r²SCAN predicts that LuCuO₃ in Pnma, orthorhombic (evaluated at temperature T = 300 K) has an intragranular κ_lat along the a axis (grain size 100 nm) of 3.3 W m-1 K-1, a lattice thermal conductivity along the b axis within a single 100 nm grain of 7.5 W m-1 K-1 and a lattice thermal conductivity along the c axis within a single 100 nm grain of 4.2 W m-1 K-1.
r2SCAN with spin–orbit coupling predicts that conduction electrons in PbNb₃S₆ in P6₃/mcm, hexagonal (remark: The undoped crystal's own electrons and holes change the coefficient by 10 μV/K or more up to 10²¹ per cm³ at 300 K, up to 10²¹ at 600 K and up to 10²¹ at 900 K, and the second set's often at heavier doping and lower temperature too. Those values, of which some even have their sign reversed, hang on the overlap, and on giving electrons and holes the same relaxation time. r2SCAN can close a real gap. HSE06 gives these bands no gap) has a thermoelectric power at 300 K and a carrier density of 1e+18 cm⁻³ of 15 uV/K, a thermoelectric power at 300 K and a carrier density of 1e+19 cm⁻³ of 15 uV/K, a thermoelectric power at 300 K and a carrier density of 1e+20 cm⁻³ of 15 uV/K and a thermoelectric power at 300 K and a carrier density of 1e+21 cm⁻³ of 20 uV/K.
r²SCAN gives BaAl₄S₇ in Pmn2₁, orthorhombic a P_s of 47.6 μC cm⁻², an upper bound on the polarization switching barrier of 95.7 meV per atom, a polar double-well depth (upper bound) of 95.7 meV per atom, an intrinsic coercive field E_c (upper bound) of 32.6 MV/cm and an energy of the nonpolar reference structure relative to the polar phase of 95.7 meV per atom.
PBEsol with spin–orbit coupling predicts that Ta₂CrB₂ in P4/mbm, tetragonal has a plasma energy ħω_p of 2.4 eV, a Fermi velocity v_F (rms) of 0.31 ×10⁶ m/s, a logarithmic moment ω_ln of the Eliashberg function of 29 meV, an α²F(ω)/ω-weighted RMS phonon energy of 39 meV, an electron-phonon coupling constant λ times mean square phonon energy of 220 meV² and a median phonon energy weighted by α²F(ω)/ω of 32 meV.